Formula, Space group, Case, Theory, Remark, Surface energy γ [J m⁻²]
CaCuLi3Te3, I-4m2, (116) surface plane, r2SCAN+rVV10, -, 0.6
Be4LiP3, Cmcm, (041) surface plane, r2SCAN meta-GGA, -, 0.5
GeReV8, P2/m, (010) surface plane, GGA-PBEsol, -, 2.8
BC2Ta3, Pmmm, (001) surface plane, r2SCAN meta-GGA, -, 1.7
AlCo4MoTi2, P4/mmm, (102) surface plane, r2SCAN meta-GGA, -, 2.8
Cs5CuGe2S8, Immm, (110) surface plane, r2SCAN meta-GGA, -, 0.2
GaMn3, Pm-3m, (221) surface plane, r2SCAN meta-GGA, -, 1.6
SrMnO2, P3m1, (10-11) surface, r2SCAN+U, may be polar, 0.8